DFT results

DD-PBE0 run on BaCa2MgSi2O8 [P-3m1] finished: computed smallest direct gap = 7.733 eV
PBEsol run on Mo3W2Nb4 [P-3m1, trigonal] finished: formation energy = -0.09 eV/atom
r2SCAN run on Al2PtIrMg4 [P-6m2, hexagonal], (0001)-plane biaxial strain: +1% finished: volume = 17.7 Å³/atom
PET-OMat-S (machine-learned potential) run on In3Au4Sb [I4/mmm, tetragonal] finished: elastic constant C11 = 111.1 GPa, elastic constant C12 = 58.79 GPa, elastic constant C13 = 54.74 GPa, elastic constant C33 = 105.9 GPa, elastic constant C44 = 0.73 GPa
PBEsol+D3(BJ) run on C14H8S6 [P21/c], at 2 GPa finished: hole mass (harmonic mean over directions) = 1.937 m_e
r2SCAN run on HfCdCu3O6 [R3m, rhombohedral] finished: density of states within about 0.4 eV of the Fermi level = 0.533 states/eV per atom, spin polarisation near the Fermi level = -66.58 %, largest spin moment on one atom = 0.689 μB
PET-OMAD-S (machine-learned potential) run on Cu2BaO2 [I4_1/amd, tetragonal], (110)-plane biaxial strain: -3% finished: energy relative to the unstrained cell = 10.50 meV/atom, mean in-plane stress, positive in tension = -3.433 GPa
r²SCAN-L run on Pt2Ni2GeSi [P4mm] finished: formation energy = -0.45 eV/atom